Simulation summary

Task: estimate the r2SCAN+rVV10 result for a free-standing (001) film of 6 cation layers cut from monoclinic (P21/c) Hf0.5Zr0.5O2 (Hf and Zr in alternate planes, 2×1 cell, bare, doped with 1 Si for Hf per 53 Å² cell, dopants in the middle layers) (remark: not checked against measurements; its sign can depend on which middle layer the dopants took).
Answer: change on doping in the vacuum-level step (face with the higher vacuum level before doping minus face with the lower vacuum level before doping) -0.04 eV

Q: What does r2SCAN on r2SCAN+rVV10 geometries give for a free-standing (111) film of 6 cation layers cut from polar orthorhombic (Pca21) Hf0.5Zr0.5O2 (polar axis c, Hf and Zr in alternate planes, with 1 × (OH⁻ added on the positive face and H⁺ added on the negative face), doped with 2 Gd for Hf and 1 O vacancy per 45 Å² cell, dopants in the outermost cation layer at the polarization's positive face) (remark: not checked against measurements; includes a lasting rearrangement of the host; sensitive to the arrangement of H)?
A: The change on doping in the vacuum-level step (polarization's positive face minus polarization's negative face) is -0.90 eV.

Task: estimate the r2SCAN+rVV10 result for a freestanding (001)-oriented ZrO2 thin film 6 cation layers thick, cut from the ferroelectric orthorhombic Pca2_1 phase (polar c axis, 1 × 2 in-plane cell, 2 OH⁻/H⁺ pairs (OH⁻ added to the positive face, H⁺ to the negative face), 1 substitutional Y_Zr and 1 interstitial H per 53 Å² cell, dopants at the negative face in its outermost cation layer) (remark: not checked against measurements; sensitive to the arrangement of H).
Answer: change on doping in the vacuum-level step (polarization's positive face minus polarization's negative face) 0.01 eV

Q: What does r2SCAN+rVV10 give for a free-standing ZrO2 slab (parent phase: monoclinic P21/c, orientation: (-111), cation layers: 6) (2 H2O adsorbed per face, 2 Gd for Zr and 1 O vacancy per 44 Å² cell, dopants in the second cation layer) (remark: not checked against measurements; sensitive to the arrangement of H)?
A: The change on doping in the vacuum-level step (face near the dopants minus far face) is -0.39 eV.

Task: estimate the r2SCAN+rVV10 result for a (0001)-cut slab of B4 (wurtzite, P63mc) GaN with 7 cationic layers and vacuum on both sides (2×2 cell (35 Å²), OH⁻ on the +P face and H⁺ on the −P face, 3 each, 1 Sc-for-Ga substitution(s) in the outermost cation layer at the +P surface) (remark: not checked against measurements; sensitive to the arrangement of H).
Answer: change on doping in the vacuum-level step (polarization's positive face minus polarization's negative face) 0.18 eV

Task: estimate the LDA on r2SCAN+rVV10 geometries result for a freestanding (111)-oriented Hf0.5Zr0.5O2 thin film 6 cation layers thick, cut from the ferroelectric orthorhombic Pca2_1 phase (polar axis c, Hf and Zr in alternate planes, with 1 × (OH⁻ added on the positive face and H⁺ added on the negative face), doped with 1 Ge for Hf per 45 Å² cell, dopants in the outermost cation layer at the polarization's negative face) (remark: not checked against measurements; includes a lasting rearrangement of the host; sensitive to the arrangement of H).
Answer: change on doping in the vacuum-level step (polarization's positive face minus polarization's negative face) -0.03 eV

Q: What does LDA on r2SCAN+rVV10 geometries give for a T-phase (P42/nmc) ZrO2 (101) film with 6 layers of metal ions and vacuum on both sides (indexed on a 3.6 × 3.6 × 5.2 Å cell, with 2 H2O taken up on each face, doped with 2 Al for Zr and 1 O vacancy per 45 Å² cell, dopants in the second cation layer) (remark: not checked against measurements; includes a lasting rearrangement of the host; sensitive to the arrangement of H)?
A: The change on doping in the vacuum-level step (face near the dopants minus far face) is -0.86 eV.

Task: estimate the LDA on r2SCAN+rVV10 geometries result for a freestanding (111)-oriented Hf0.5Zr0.5O2 thin film 6 cation layers thick, cut from the ferroelectric orthorhombic Pca2_1 phase (polar axis c, Hf and Zr in alternate planes, with 1 × (OH⁻ added on the positive face and H⁺ added on the negative face), doped with 1 La for Hf and 1 interstitial H per 45 Å² cell, dopants in the outermost cation layer at the polarization's positive face) (remark: not checked against measurements; sensitive to the arrangement of H).
Answer: change on doping in the vacuum-level step (polarization's positive face minus polarization's negative face) -0.72 eV

Q: What does LDA on r2SCAN+rVV10 geometries give for a free-standing (001) film of 6 cation layers cut from polar orthorhombic (Pca21) Hf0.5Zr0.5O2 (polar axis c, Hf and Zr in alternate planes, 1×2 cell, with 2 × (OH⁻ added on the positive face and H⁺ added on the negative face), doped with 2 Dy for Hf and 1 O vacancy per 53 Å² cell, dopants in the outermost cation layer at the polarization's negative face) (remark: not checked against measurements; includes a lasting rearrangement of the host; sensitive to the arrangement of H)?
A: The change on doping in the vacuum-level step (polarization's positive face minus polarization's negative face) is -0.77 eV.

Q: What does PBEsol on r2SCAN+rVV10 geometries give for a free-standing HfO2 slab (parent phase: monoclinic P21/c, orientation: (-111), cation layers: 6) (2 × H2O on each surface, 2 La replacing Hf with 1 O vacancy per 44 Å², dopants in cation layer 1) (remark: not checked against measurements; includes a lasting rearrangement of the host; sensitive to the arrangement of H)?
A: The change on doping in the vacuum-level step (face near the dopants minus far face) is -0.27 eV.

Task: estimate the PBEsol on r2SCAN+rVV10 geometries result for a freestanding (100)-oriented Hf0.5Zr0.5O2 thin film 6 cation layers thick, cut from the ferroelectric orthorhombic Pca2_1 phase (polar direction c, Hf and Zr on alternate planes, 1×2 cell, adsorbate-free, 1 Ba on the Hf sublattice with 1 O vacancy per 51 Å² cell, dopants in the innermost layers) (remark: not checked against measurements; its sign can depend on which middle layer the dopants took).
Answer: change on doping in the vacuum-level step (face with the higher vacuum level before doping minus face with the lower vacuum level before doping) -0.78 eV

Q: What does PBEsol on r2SCAN+rVV10 geometries give for a freestanding (001)-oriented HfO2 thin film 6 cation layers thick, cut from the ferroelectric orthorhombic Pca2_1 phase (polar c axis, 1×2 supercell, 2 OH⁻ adsorbed on the positive surface and as many H⁺ on the negative, 1 Be substituting for Hf and 1 O vacancy, all per 52 Å² cell, dopants in the central layers) (remark: not checked against measurements; includes a rearrangement of a face; sensitive to the arrangement of H; its sign can depend on which middle layer the dopants took)?
A: The change on doping in the vacuum-level step (polarization's positive face minus polarization's negative face) is -1.60 eV.

Task: estimate the LDA on r2SCAN+rVV10 geometries result for a free-standing Hf0.5Zr0.5O2 slab (parent phase: monoclinic P21/c, orientation: (001), cation layers: 6) (Hf and Zr in alternate planes, 2×1 cell, bare, doped with 2 N for O and 1 O vacancy per 53 Å² cell, dopants in the middle layers) (remark: not checked against measurements; the doped film is only metastable; its sign can depend on which middle layer the dopants took).
Answer: change on doping in the vacuum-level step (face with the higher vacuum level before doping minus face with the lower vacuum level before doping) 0.27 eV